| Compound | System | Functional | Remark | Initial-state O 1s core-level binding energy shift relative to the O average in the defect-free film [eV] | Initial-state O 1s core-level binding energy shift relative to the same atom in the defect-free structure [eV] |
|---|---|---|---|---|---|
| amorphous InGaZnO4 (a-InGaZnO4) | O atom (bonded to 1 In and 2 Zn; 3.62 Å from the defect) at interstitial H (charge +1; as a hydroxyl; nearest metals Zn at 2.5 Å, Ga at 2.5 Å, In at 2.6 Å, Zn at 2.6 Å and In at 2.9 Å) | r2SCAN | not checked against measurements; a learned potential made the glass; includes a lasting rearrangement of the glass; without the cell's charged background, about 0.2 eV higher per unit of positive charge; with the core hole its sign may differ | -0.42 | -0.11 |